First-principles data

We ran r2SCAN on HSE06 geometries on the Al(Si)–Ge(Si) complex in 4H-carborundum (space group P63mc, hexagonal) (4H polytype, charge 0, spin 1/2, on the hexagonal site of Si and the hexagonal site of Si, about C1 symmetry, nucleus: Si with 4 C at 1.87 to 1.90 Å, 1.87 Å from the atom with the most spin) (remark: probably depends on the cell's size; rough, as it's sensitive to the k-mesh; the isotropic part lacks core polarization) and found that its Fermi-contact hyperfine coupling a for silicon-29 is 12.9 MHz and its ²⁹Si anisotropic hyperfine parameter b (with A∥ = a + 2b) is -2.05 MHz.
We ran DD-PBE0 on HSE06 geometries on Zn on Si's site next to interstitial Cr in diamond cubic Si (space group Fd-3m) (charge -1, spin 5/2, about C3v symmetry, nucleus: Si with 4 Si at 2.32 to 2.36 Å, 4.83 Å from the atom with the most spin, mean of 3 alike) (remark: the isotropic part lacks core polarization) and found that its Fermi-contact hyperfine coupling a for silicon-29 is -9.31 MHz and its ²⁹Si anisotropic hyperfine parameter b (with A∥ = a + 2b) is -0.52 MHz.